Calculations on an I atom (bonded to Ta; one of 5 alike) of intact adsorbed TaI5 on hydroxylated α-cristobalite SiO2(101) (single silanols, 4.9 OH/nm²) (coverage 0.61 per nm²) with r2SCAN on r2SCAN+rVV10 geometries yield a Bader effective charge of iodine in the ground state of -0.33 e, a Bader atomic charge q(I) in the core-hole final state, hole charge counted of 0.15 e, an adsorbate Bader electron gain in the core-hole state (overstates charge transfer) of 0.09 and a range of initial-state I 3d5/2 core-level shifts among like atoms (max − min) of 0.53 eV.
With optB88-vdW//rev-vdW-DF2, we obtain for CH2CO* → CH2* + CO* on Ir(100) (remark: the same calculation in rev-vdW-DF2 missed its lab check) a transition-state energy relative to the adsorbed reactant of 0.52 eV and an ETS relative to the gas-phase reactant of -1.78 eV.
With r2SCAN+rVV10//rev-vdW-DF2, we obtain for the decomposition of adsorbed SiHCH3 to adsorbed SiCH3 and adsorbed H on silicon-terminated HfSi(210) (indexed with b < c < a) (remark: the same calculation in rev-vdW-DF2 missed its lab check) a transition-state energy relative to the adsorbed reactant of 0.60 eV.
With PBE0-D3(BJ)/SMD//B3LYP-D4 with 12 explicit outer waters, we obtain for the aqueous complexation of the [Al(C2H4NO2)2(H2O)2]⁺ cation by the C2H4NO2⁻ anion to produce [Al(C2H4NO2)3] + 2 H2O (ligand, in any protonation state: glycinate) (remark: the same calculation in ωB97M-V/SMD missed its lab check; the method's mean absolute error on like measurements is 3.3 log units) a log10 K_assoc at T = 25 °C of 4.2.
With r2SCAN+rVV10, we obtain for the polar Pca2₁ phase of Hf0.5Zr0.5O2 with 6.25 cat.% Ba and compensating vacancies on 3.12% of O sites (clamped to the polar phase's (111) plane at +2% biaxial strain, in its own lowest orientation, one quasi-random Hf15Zr15Ba2O62 cell) (remark: the best-oriented polar phase is strongly distorted) a cell volume per cation of 34.64 Å^3, a mean polar shift of the anions from ideal fluorite positions of 0.208 angstrom and an average biaxial film stress σf (compressive negative) of 3.0 GPa.
Calculations on Mn migration by the vacancy mechanism in ZrSi2 in Cmcm (on Zr's site, paired with a vacancy of Zr, axes c < a < b) with optB86b-vdW on r2SCAN geometries (remark: the same calculation in r2SCAN missed its lab check) yield an Ea for diffusion at constant cv of 3.68 eV.
Calculations on Y on Ca's site in CaF2 in Fm-3m (net spin 0 μB at charge +1 and 1 μB at charge 0) with DD-r2SCAN (remark: one charge is never the lowest (negative U)) yield a (+/0) defect level above the top of the valence band of 11.31 eV and a (+/0) defect level below the bottom of the conduction band of 1.45 eV.
Calculations on the reaction Ni(tmeda)Cl2* → Ni(CH3N(CH2)CH2CH2N(CH3)CH3)Cl2* + H* on Al/Ni-terminated NiAl(110) precovered with 5.5 C2H5 per nm² (1.64 nm² cell, tmeda: tetramethylethylenediamine) with RPBE//rev-vdW-DF2 (remark: the layer has a lower arrangement that the search missed; the search may have missed a lower arrangement of the layer; the barrier may be too low, as DFT didn't follow the whole path; may be bound too weakly, as this method favours another spin; the reactant is unbound in this method, so this means little) yield a transition-state energy relative to the adsorbed reactant of 1.85 eV.
With harmonic transition-state theory on r2SCAN+rVV10//rev-vdW-DF2, we obtain for the elementary step SiH3Cl(ads) → SiH3(ads) + Cl(ads) on CsCl-structured RuSi(110) terminated by both Ru and Si, at CO precoverage of 6.2 nm⁻² (0.97 nm² cell) (remark: the same calculation in rev-vdW-DF2 missed its lab check on clean surfaces' barriers) a log10(sr) at 300 °C, with sr the reactive sticking coefficient without blocking by the layer of -1.5.
With r2SCAN meta-GGA, we obtain for an In atom (bonded to 5 O; 3.85 Å from the defect) at interstitial H (charge -1; as H on metal; nearest metals In at 1.7 Å, In at 1.8 Å, In at 2.7 Å, Zn at 3.4 Å and Zn at 3.6 Å) in amorphous In-Zn oxide (In:Zn = 5:1) (remark: not checked against measurements; a learned potential made the glass; usually not the lowest form at this charge; without the cell's charged background, about 0.2 eV higher per unit of positive charge; with the core hole its sign may differ) an initial-state In 1s binding energy relative to the average for indium in the defect-free film of -0.22 eV and an initial-state ΔBE(In 1s) vs. the same atom without the defect of 0.00 eV.
Calculations on a Hf atom (bonded to 4 O at 1.99 to 2.30 Å and 1 Hf at 3.37 Å; 1.8 Å from the defect's centre; 4.6 Å into the amorphous HfO2 from the SiO2/HfO2 interface nearest the channel's upper face) at an O vacancy (charge 0; 4.5 Å into the amorphous HfO2 from the SiO2/HfO2 interface nearest the channel's upper face) in a stack of HfO2/SiO2/(001) Si heterostructure with HSE06 hybrid DFT (remark: one small model of the interface) yield a q_IAO(Hf) in the ground state of 1.12 e.
Calculations on an extra Ti atom in amorphous LaAlO3 (charge +2, Fermi level at mid-gap, mean over cells' lowest sites) with PBEsol on r2SCAN geometries (remark: not checked against measurements; a learned potential made the glass) yield an E_sol (ref. bulk Ti) of -1.46 eV and a solution energy relative to a free Ti atom of -7.29 eV.
Calculations on Ru at the Σ11 (113)[1-10] symmetric tilt grain boundary in bcc Mo (substituting for Mo, 3.04 solute atoms per nm²) with r2SCAN meta-GGA yield a minimum Ru–Mo separation of 2.45 angstrom, a Q_Bader of solute Ru of -1.00 e and an additional expansion perpendicular to the boundary plane vs. the clean boundary of -0.06 angstrom.
With DD-PBE0 on HSE06 geometries, we obtain for a substitutional carbon impurity at the oxygen site paired with a substitutional gallium impurity at the aluminum site (C_{O}–Ga_{Al}) in alpha-Al2O3 (charge +1, spin 1/2, about C1 symmetry, nucleus: O with 4 Al at 1.85 to 2.17 Å, 2.5 Å from the atom with the most spin) (remark: this charge is never the stable one) an isotropic hyperfine interaction with the oxygen-17 nucleus of -29.0 MHz, a ¹⁷O dipolar hyperfine coupling T (A∥ = a_iso + 2T) of -9.61 MHz, a quadrupolar coupling constant χ of oxygen-17 of 2.08 MHz and a N↑ − N↓ in the atom's Voronoi cell of 0.058 electrons.
Calculations on a substitutional mercury impurity at the germanium site (Hg_{Ge}) in rutile GeO2 in P4_2/mnm, No. 136 (charge -1, spin 1/2, about D2h symmetry, nucleus: O with 3 Ge at 1.87 to 1.90 Å, 4.46 Å from the atom with the most spin, mean of 8 alike) with r2SCAN on HSE06 geometries (remark: in a test radical the isotropic part was over 25% off the all-electron value) yield an isotropic hyperfine interaction with the oxygen-17 nucleus of -2.60 MHz and a ¹⁷O dipolar hyperfine coupling T (A∥ = a_iso + 2T) of -1.80 MHz.
Calculations on one Y atom on free-standing graphene with a six-atom hole (one ring) whose 6 rim atoms each carry one F (at the transition state for passing through) with r2SCAN+rVV10 yield a perpendicular distance from the mid-plane of the sheet of 2.02 angstrom, a QTAIM charge of Y of 1.61 e, a shortest Y–F interatomic distance of 2.14 angstrom, a shortest Y–C interatomic distance of 2.17 angstrom and a ΔE_def(sheet) of 2.21 eV.
With r2SCAN ΔSCF on r2SCAN+rVV10 geometries, we obtain for an F atom (bonded to Hf of the surface) of reacted XeF2 (split into Xe (with no bond to the surface) and 2 × F (on Hf)) on F-terminated amorphous HfO2 (6.7 F nm⁻²) (coverage 0.84 per nm²) (remark: not checked against measurements; one small patch, and a learned potential made the glass; the surface is metastable, as it has a lower form; other products may be lower) a F 1s binding energy shift relative to F bonded to Xe in gas-phase XeF2 of -2.04 eV, an initial-state contribution to the fluorine 1s chemical shift from fluorine bonded to xenon in XeF2 vapour of -1.15 eV and a final-state component ΔE_final of the F 1s shift from F bonded to Xe in XeF2 gas of -0.89 eV.
With RPBE, we obtain for ordered Si-for-W substitution (1 per 16 W sites) in W in Im-3m, No. 229 (neutral W15Si cell of symmetry Pm-3m, in tension along [100], other stresses relaxed) a true tensile stress at 13.6% strain of 22.5 GPa, a true tensile stress at 15% strain of 22.3 GPa and a true tensile stress at 17.5% strain of 20.6 GPa.
With r2SCAN meta-GGA, we obtain for the Al_Cu–Mo_Cu defect pair in Cu in Fm-3m, No. 225 (108-site supercell, 4.42 Å apart, on lattice sites 4.37 Å apart, sharing 2 host neighbours) a change in relaxation volume upon pair formation of -0.1 Å^3, a largest shift in position of any host atom of 0.05 angstrom, a q_Bader(Al) of 1.76 e, a d_min(Al-Cu) of 2.53 angstrom, an Al off-site displacement of 0.03 angstrom and a q_Bader(Mo) of 0.54 e.
Calculations on a substitutional phosphorus impurity at the oxygen site (P_{O}) in ZnInGaO4 in R3m, No. 160 (ordered model, (3 Ga + 1 Zn)-coordinated O site, charge -1, no free-carrier scattering, 1e20 defects/cm³) with PBEsol (partly with r2SCAN force constants) + T-matrix and Boltzmann transport (remark: the same calculation in r2SCAN missed its lab check on dopants that give free carriers; the defect's scattering is probably a little low; the real, disordered material conducts heat much less well) yield a κL ∥ c at 300 K of 12.6 W/(m K).
With r2SCAN with half a core hole, we obtain for an O atom (neighbours Ga at 1.83 Å (which has 5 O), Ga at 1.96 Å (5 O), In at 2.13 Å (6 O)) in non-crystalline In-Ga oxide of metal composition In:Ga = 1:5 (defect-free, quenched sample 7, 1 eV broadening, energy scale calibrated to ZnO's measured peak) (remark: not checked against measurements; a learned potential made the glass) an O K-edge σ_abs at peak 1 of 3 of 1.24 Mb, an O K-edge XAS intensity at the top of peak 2 of 3 (as a cross section) of 0.92 Mb and a photoabsorption cross-section σ at the 3rd of 3 O K-edge peaks of 0.53 Mb.
With r2SCAN-D4/SMD//B3LYP-D4, we obtain for Si nitride Si-N scission by H3PO4 (SiF3-NHSiH3 cluster, aqueous phase) (2 further explicit waters, etchant at 1 mol/L, associative path) (remark: this method missed its lab check; the change with temperature is unreliable; rough, as its top isn't a saddle; ωB97M-V's Si-N barriers are far below those from measured etch rates) a per-bond log10 TST rate (rate in s⁻¹) for 1 M etchant at T = 80 °C of 6.9 and a per-bond log10 TST rate (rate in s⁻¹) for 1 M etchant at T = 160 °C of 7.0.
With HSE06 on r2SCAN geometries, we obtain for an In atom (bonded to 5 O; 3.12 Å from the defect) at interstitial H (charge -1; as H on metal; nearest metals Zn at 1.7 Å, In at 1.9 Å, In at 3.1 Å, Zn at 3.2 Å and In at 3.2 Å) in amorphous indium gallium zinc oxide with an atomic ratio of In:Ga:Zn = 4:1:1 (remark: such values missed their lab check, which had only other elements; a learned potential made the glass; usually not the lowest form at this charge) a ¹¹⁵In NQCC (C_Q) of 71 MHz.
With r2SCAN+rVV10//rev-vdW-DF2, we obtain for SiH2I on Si-terminated tetragonal WSi2(112) with 4.8 CH3 nm⁻² preadsorbed (1.24 nm² cell) (remark: the same calculation in rev-vdW-DF2 missed its lab check on clean surfaces; the surface itself rearranges; an adsorbed state may be short-lived) a shift in adsorption energy vs. the clean surface (positive if weaker) of 0.61 eV.